DFT results

r2SCAN+rVV10 run on RbTl4Br5 (space group Immm) finished: electron occupation of the 4p subshell per rubidium atom = 6.0, barycentre of the filled part of the Rb 4p band referenced to the valence band edge Ev = -9.96 eV, electron occupation of the 6s subshell per thallium atom = 2.0, barycentre of the filled part of the Tl 6s band referenced to the valence band edge Ev = -3.81 eV, electron occupation of the 6p subshell per thallium atom = 0.8, electron occupation of the 4p subshell per bromine atom = 5.4
r2SCAN+rVV10 run on K2InSb (space group Pbcm) finished: electron occupation of the 3p subshell per potassium atom = 6.0, DOS-weighted average of E − EF over occupied K 3p states = -14.89 eV, electron occupation of the 5s subshell per indium atom = 1.2, DOS-weighted average of E − EF over occupied In 5s states = -5.18 eV, electron occupation of the 5p subshell per indium atom = 2.1, electron occupation of the 5s subshell per antimony atom = 1.7
DFT (r2SCAN) run on Y2NiCu3Ge4 (space group P-4m2) finished: electron occupation of the 4d subshell per yttrium atom = 2.2, DOS-weighted average of E − EF over occupied Y 4d states = -2.76 eV, electron occupation of the 3d subshell per nickel atom = 8.9, DOS-weighted average of E − EF over occupied Ni 3d states = -1.86 eV, electron occupation of the 3d subshell per copper atom = 9.7, DOS-weighted average of E − EF over occupied Cu 3d states = -3.83 eV
DFT (r2SCAN) run on LaAgZnAl (space group F-43m) finished: electron occupation of the 3d subshell per zinc atom = 9.9, DOS-weighted average of E − EF over occupied Zn 3d states = -7.64 eV, electron occupation of the 3p subshell per aluminum atom = 2.5, DOS-weighted average of E − EF over occupied Al 3p states = -2.34 eV
DFT (r2SCAN) run on ZrPd8 (space group I4/mmm) finished: electron occupation of the 4d subshell per zirconium atom = 2.7, DOS-weighted average of E − EF over occupied Zr 4d states = -3.07 eV, electron occupation of the 4d subshell per palladium atom = 9.3, DOS-weighted average of E − EF over occupied Pd 4d states = -2.62 eV
DFT (r2SCAN) run on RaIr4S8 (space group C2/m) finished: electron occupation of the 5d subshell per iridium atom = 7.5, barycentre of the filled part of the Ir 5d band referenced to the valence band edge Ev = -3.03 eV, electron occupation of the 3p subshell per sulfur atom = 4.5, barycentre of the filled part of the S 3p band referenced to the valence band edge Ev = -4.02 eV
DFT (r2SCAN) run on SrCaMgSi2O7 (space group P21) finished: electron occupation of the 3p subshell per silicon atom = 0.9, barycentre of the filled part of the Si 3p band referenced to the valence band edge Ev = -3.47 eV, electron occupation of the 2p subshell per oxygen atom = 5.3, barycentre of the filled part of the O 2p band referenced to the valence band edge Ev = -1.93 eV
r2SCAN+U run on CuV6O15 (space group P1) finished: electron occupation of the 3d subshell per copper atom = 9.5, barycentre of the filled part of the Cu 3d band referenced to the valence band edge Ev = -1.13 eV, electron occupation of the 3d subshell per vanadium atom = 2.9, barycentre of the filled part of the V 3d band referenced to the valence band edge Ev = -4.94 eV, electron occupation of the 2p subshell per oxygen atom = 4.8, barycentre of the filled part of the O 2p band referenced to the valence band edge Ev = -4.38 eV
r2SCAN+rVV10 run on Tl2BiInCl6 (space group R3) finished: electron occupation of the 5s subshell per indium atom = 1.8, barycentre of the filled part of the In 5s band referenced to the valence band edge Ev = -2.22 eV, electron occupation of the 5p subshell per indium atom = 0.9, electron occupation of the 3p subshell per chlorine atom = 5.4, barycentre of the filled part of the Cl 3p band referenced to the valence band edge Ev = -2.94 eV
DFT (r2SCAN) run on NiPt8Cu2 (space group C2/m) finished: electron occupation of the 3d subshell per nickel atom = 8.6, DOS-weighted average of E − EF over occupied Ni 3d states = -2.28 eV, electron occupation of the 5d subshell per platinum atom = 9.0, DOS-weighted average of E − EF over occupied Pt 5d states = -3.43 eV, electron occupation of the 3d subshell per copper atom = 9.7, DOS-weighted average of E − EF over occupied Cu 3d states = -2.33 eV
r2SCAN+U run on Ba2BiCoO5 (space group Cmc2_1) finished: electron occupation of the 3d subshell per cobalt atom = 6.9, barycentre of the filled part of the Co 3d band referenced to the valence band edge Ev = -4.56 eV, electron occupation of the 2p subshell per oxygen atom = 5.2, barycentre of the filled part of the O 2p band referenced to the valence band edge Ev = -2.17 eV
DFT (r2SCAN) run on La2Y3Au4 (space group P2_1/c) finished: electron occupation of the 5d subshell per gold atom = 9.5, DOS-weighted average of E − EF over occupied Au 5d states = -5.11 eV
DFT (r2SCAN) run on K6TlF12 (space group R-3) finished: electron occupation of the 2p subshell per fluorine atom = 5.6, barycentre of the filled part of the F 2p band referenced to the valence band edge Ev = -1.32 eV
r2SCAN+rVV10 run on Li2In2GeSe6 (space group Cc) finished: electron occupation of the 4p subshell per selenium atom = 4.6, barycentre of the filled part of the Se 4p band referenced to the valence band edge Ev = -1.85 eV
r2SCAN+U run on Cs2PuI4Cl2 (space group C2/m) finished: electron occupation of the 5p subshell per cesium atom = 6.0, barycentre of the filled part of the Cs 5p band referenced to the valence band edge Ev = -7.25 eV, electron occupation of the 6d subshell per plutonium atom = 2.4, electron occupation of the 5f subshell per plutonium atom = 5.0, barycentre of the filled part of the Pu 5f band referenced to the valence band edge Ev = -2.00 eV, electron occupation of the 5p subshell per iodine atom = 5.3
r2SCAN+rVV10 run on Tl3Ba2NpS6 (space group C2/m) finished: electron occupation of the 5f subshell per neptunium atom = 3.9, barycentre of the filled part of the Np 5f band referenced to the valence band edge Ev = -1.09 eV, electron occupation of the 3p subshell per sulfur atom = 4.7, barycentre of the filled part of the S 3p band referenced to the valence band edge Ev = -1.95 eV
r2SCAN+rVV10 run on Tl2Pb2USe6 (space group C2/m) finished: electron occupation of the 6d subshell per uranium atom = 2.9, electron occupation of the 5f subshell per uranium atom = 2.8, barycentre of the filled part of the U 5f band referenced to the valence band edge Ev = -0.79 eV, electron occupation of the 4p subshell per selenium atom = 4.4, barycentre of the filled part of the Se 4p band referenced to the valence band edge Ev = -1.64 eV
r2SCAN+rVV10 run on C6H26N4O10S2 (space group P-1) finished: electron occupation of the 2p subshell per nitrogen atom = 3.8, barycentre of the filled part of the N 2p band referenced to the valence band edge Ev = -6.63 eV, electron occupation of the 3p subshell per sulfur atom = 1.2, barycentre of the filled part of the S 3p band referenced to the valence band edge Ev = -5.54 eV
r2SCAN+rVV10 run on Sr3BiAs (space group P2_1/c) finished: electron occupation of the 6s subshell per bismuth atom = 1.8, barycentre of the filled part of the Bi 6s band referenced to the valence band edge Ev = -9.82 eV, electron occupation of the 6p subshell per bismuth atom = 4.9, barycentre of the filled part of the Bi 6p band referenced to the valence band edge Ev = -1.24 eV, electron occupation of the 4s subshell per arsenic atom = 1.8, barycentre of the filled part of the As 4s band referenced to the valence band edge Ev = -9.21 eV
r2SCAN+rVV10 run on C5H4CuN2O4 (space group P21/c) finished: electron occupation of the 3d subshell per copper atom = 9.2, barycentre of the filled part of the Cu 3d band referenced to the valence band edge Ev = -2.42 eV, electron occupation of the 2p subshell per carbon atom = 2.3, barycentre of the filled part of the C 2p band referenced to the valence band edge Ev = -6.21 eV, electron occupation of the 2p subshell per oxygen atom = 4.7, barycentre of the filled part of the O 2p band referenced to the valence band edge Ev = -4.84 eV
r2SCAN+rVV10 run on C20H12Cl2HgN2 (space group P2/c) finished: electron occupation of the 2p subshell per nitrogen atom = 3.6, barycentre of the filled part of the N 2p band referenced to the valence band edge Ev = -4.51 eV, electron occupation of the 1s subshell per hydrogen atom = 0.7, barycentre of the filled part of the H 1s band referenced to the valence band edge Ev = -6.17 eV, electron occupation of the 5d subshell per mercury atom = 9.9, barycentre of the filled part of the Hg 5d band referenced to the valence band edge Ev = -5.75 eV
DFT (r2SCAN) run on Sc2IrGe3 (space group Cm) finished: electron occupation of the 4p subshell per germanium atom = 2.9, DOS-weighted average of E − EF over occupied Ge 4p states = -3.84 eV
DFT (r2SCAN) run on La5Zn3 (space group I4/mcm) finished: electron occupation of the 5d subshell per lanthanum atom = 2.6, DOS-weighted average of E − EF over occupied La 5d states = -1.16 eV, electron occupation of the 4f subshell per lanthanum atom = 0.1, DOS-weighted average of E − EF over occupied La 4f states = -0.70 eV, electron occupation of the 3d subshell per zinc atom = 9.9, DOS-weighted average of E − EF over occupied Zn 3d states = -6.98 eV
DFT (r2SCAN) run on LaPO4 (space group P6222) finished: electron occupation of the 2p subshell per oxygen atom = 4.9, barycentre of the filled part of the O 2p band referenced to the valence band edge Ev = -2.28 eV